Calculated properties

mBJ predicts that NaMnSb in P4/nmm has a computed E_g^dir − E_g (mBJ) of 0.52 eV. r2SCAN+rVV10 gives LiTh2N3 in Immm a ΔH_f of -1.56 eV atom⁻¹. r2SCAN+rVV10 gives Rb3TaS4 in Pnma a ΔH_f of -1.50 eV atom⁻¹. r2SCAN+rVV10 predicts that CuBr-IV in P4/nmm has an electron DOS mass of 0.27 m_e, a lightest principal electron mass of 0.26 m_e, a maximum directional electron effective mass of 0.30 m_e, a splitting between the lowest and next conduction bands at the conduction band minimum of 2.96 eV, a valence-band DOS effective mass of 2.96 m_e and a smallest principal effective mass of holes of 1.33 m_e. Experiment gives CuBr (F-43m) a hole mass of 1.4 m_e (weighted average). Experiment gives CuBr (cubic (Td), F-43m) an electron mass of 0.25 m_e (single crystal). r2SCAN+rVV10 gives Cs2GeO3 in C2/m a ΔH_f of -1.95 eV atom⁻¹. anisotropic Eliashberg theory in PBEsol predicts that ThIrP in P3m1 has a superconducting transition temperature from anisotropic Eliashberg theory of 1.0 K. r2SCAN gives Pt2CdBi in P-6m2 a crystal density of 13.82 g cm⁻³, an energy relative to competing phases of 41 meV/atom, an atomization energy per atom of 3.98 eV atom⁻¹ and a total density of states (TDOS) at E_F of 0.41 per eV per atom. r2SCAN gives LiMgRhZn in F-43m a 300 K resistivity of 8-nm-wide square nanowires calculated with the r²SCAN functional of 22.0 μΩ·cm.